DFT results

single Cl atom on hydroxylated monoclinic-phase ZrO2(001) with a bridging OH density of 7.5 nm⁻², coverage of 0.93 nm⁻² | r²SCAN+rVV10 | shortest bond from adsorbate Cl to surface Zr: 2.63 Å | shortest hydrogen bond (O-H···Cl, from the surface's H to the acceptor): 2.25 Å